amorphous InZnO_x (In/Zn = 1/2), Zn atom (bonded to 4 O; 2.95 Å from the defect) at interstitial H (charge -1; as H on metal; nearest metals Zn at 1.8 Å, In at 2.0 Å, In at 2.1 Å, Zn at 2.9 Å and Zn at 2.9 Å) by DFT (r2SCAN) (remark: not checked against measurements; a learned potential made the glass; usually not the lowest form at this charge; includes a lasting rearrangement of the glass; without the cell's charged background, about 0.2 eV higher per unit of positive charge; with the core hole its sign may differ) => initial-state Zn 1s binding-energy shift (relative to its element's mean in the defect-free film) -0.10 eV, initial-state Zn 1s binding-energy shift (relative to the same atom without the defect) 0.08 eV
amorphous GaZnO_x (Ga/Zn = 1/1), Zn atom (bonded to 4 O; 3.91 Å from the defect) at an O vacancy holding two H (charge +2; as one H on metal and a hydroxyl; the missing O was bonded to 2 Ga and 1 Zn; nearest metals Zn at 1.7 Å, Ga at 1.8 Å, Ga at 3.0 Å, Ga at 3.1 Å and Ga at 3.6 Å) by DFT (r2SCAN) (remark: not checked against measurements; a learned potential made the glass; includes a lasting rearrangement of the glass; without the cell's charged background, about 0.2 eV higher per unit of positive charge; with the core hole its sign may differ) => initial-state Zn 1s binding-energy shift (relative to its element's mean in the defect-free film) -0.01 eV, initial-state Zn 1s binding-energy shift (relative to the same atom without the defect) -0.09 eV
In-Ga-Zn oxide (amorphous, 2:1:2 metal atomic ratio), Zn atom (bonded to 5 O; to 4 O without the defect; 2.69 Å from the defect) at interstitial H (charge -1; as a hydroxyl; nearest metals In at 2.7 Å, Zn at 2.7 Å, Zn at 2.7 Å, Ga at 2.9 Å and Zn at 3.0 Å) by DFT (r2SCAN) (remark: not checked against measurements; a learned potential made the glass; metals trap two of the electrons, and in HSE06 such forms are almost never as stable as charge +1; includes a lasting rearrangement of the glass; without the cell's charged background, about 0.2 eV higher per unit of positive charge; with the core hole its sign may differ) => initial-state Zn 1s binding-energy shift (relative to its element's mean in the defect-free film) -0.42 eV, initial-state Zn 1s binding-energy shift (relative to the same atom without the defect) -0.34 eV
In-Ga-Zn oxide (amorphous, 1:4:1 metal atomic ratio), Zn atom (bonded to 4 O; 2.25 Å from the defect) at an O vacancy holding two H (charge 0; as two H on metals; the missing O was bonded to 1 In, 1 Ga and 1 Zn; nearest metals Zn at 2.1 Å, Ga at 2.2 Å, In at 2.6 Å, Ga at 2.8 Å and Zn at 3.1 Å) by DFT (r2SCAN) (remark: not checked against measurements; a learned potential made the glass; with the core hole its sign may differ) => initial-state Zn 1s binding-energy shift (relative to its element's mean in the defect-free film) -0.17 eV, initial-state Zn 1s binding-energy shift (relative to the same atom without the defect) -0.22 eV